- Ru (0001), bare, reaction HfCl4 → HfCl3* + Cl* at a full inhibitor layer of butylsilane (bound by SiH3(nBu) → SiC4H10* + H2; 6.3 per nm²), less one molecule per cell,, lateral cell area 1.57 nm², under 10 Pa of gas: transition-state theory on optB88-vdW//r2SCAN+rVV10 (remark: not checked against measurements; from a constrained structure, not a true saddle; the inhibitors move aside, over an unknown barrier; the reference layer relaxed to a lower form; the top may be a constrained point on the way into the layer; with estimated vibrations) Arrhenius activation energy of the reaction from the adsorbed state at 250 °C 2.69 eV, log10 of the forward rate constant from the adsorbed state (s⁻¹) at 250 °C -13.5, log10 of the backward rate constant (s⁻¹) at 250 °C 2.9, log10 of the gross forward rate per site in s⁻¹ at 250 °C, not corrected for the reverse reaction -21.9